When a neutral Au-site vacancy in CaAuBi (No. 36) (relative to the pure elements, supercell of 24 atoms) is calculated with PET-OMat-S (machine-learned potential), the E_f is 0.69 eV.
We ran DFT-PBEsol on Cr2AgS4 (No. 12) and found that its average DOS within approximately ±0.2 eV of the Fermi level is 0.397 states/eV per atom, its spin polarisation near the Fermi level is 90.84 %, its Hill-averaged shear modulus GH is 18.76 GPa, its Young's modulus (Voigt–Reuss–Hill average) is 51.54 GPa, its maximum local spin moment is 2.463 Bohr magnetons and its isotropic Poisson ratio (VRH) is 0.374.
We ran DFT-HSE06 on Pt2Si (No. 139) and found that its average DOS within approximately ±0.4 eV of the Fermi level is 0.210 states/eV per atom.
We ran DD-RSH-CAM on a substitutional Fe impurity at the Mo site (site 1 of 2) in WMoSeTe3 (No. 156) (1 out of 6) (remark: doubtful: the moment doesn't fit the electron count, so bands are partly filled on this k-mesh) and found that its calculated gap between the highest occupied and lowest unoccupied levels is 0.000 eV, its net μ_spin per cell is 3 Bohr magnetons and its maximum local spin moment is 3.726 Bohr magnetons.
When a neutral Po-site vacancy in HfPo (No. 194) (in the hafnium-rich limit, using a cell of 36 atoms) is calculated with PET-MAD-S 1.6 (machine-learned potential), the E_f is 0.35 eV.
When Ba2Cu4Zn5 (No. 12) is calculated with DFT-PBEsol, the atomic volume is 19.6 Å³/atom.
We ran r²SCAN+D3(BJ)-ATM on a neutral Ca-site vacancy (12-fold site) in Ca3Pt2Rh2Ge4 (No. 71) (relative to the pure elements, supercell of 33 atoms) (remark: doubtful: it includes the strain energy of another functional's geometry) and found that its E_f is 3.79 eV.
When PbCd3Se2Te2 (No. 8) is calculated with DFT-r2SCAN, the calculated maximum gap around the Fermi energy is 1.224 eV and the calculated gap between the highest occupied and lowest unoccupied levels is 1.224 eV.
We ran DFT-HSE06 on a neutral Se vacancy in CuAlSeTe (I212121) (32-atom cell) and found that its calculated maximum gap around the Fermi energy is 1.937 eV and its calculated gap between the highest occupied and lowest unoccupied levels is 1.937 eV.
We ran DFT-PBEsol on the (11-20) surface of TiNb2Ru3 (P-3m1) (8.8 Å film) and found that its surface energy γ is 2.23 J m-2.
We ran DFT-r2SCAN on a neutral Mg-site vacancy (next to 4 Ga and 8 Mg) in Mg2Ga (No. 155) (24-atom supercell) and found that its mean radial displacement of the defect's first coordination shell (positive outward) is -0.049 angstrom and its largest displacement of a host atom is 0.205 angstrom.
We ran DFT-r2SCAN on a substitutional Cd impurity at the Bi site (5-fold site) in Ba2SrPd4Bi3 (No. 21) (1 out of 9) and found that its substitution energy is 0.65 eV.